At the HSE06 on r2SCAN geometries level, an In atom (neighbours O at 2.02, 2.11, 2.11 and 2.19 Å; nearest metal Ga at 3.12 Å; 1.82 Å from the defect) at an O vacancy holding one H (charge 0; as H on metal; the missing O was bonded to 2 In and 1 Zn; nearest metals In at 1.8 Å, In at 1.9 Å, Zn at 2.2 Å, Zn at 2.5 Å and In at 3.5 Å) in a-InGaZnO₄ (low density, 5.24 g/cc) (remark: a learned potential made the glass; this form is never the stable one in HSE06) shows an atomic s spin population ρs in the PAW sphere of 0.023 electrons, a p-orbital spin population in the atom's PAW sphere of 0.035 electrons and a d contribution to the atomic spin moment inside the PAW sphere of 0.011 electrons.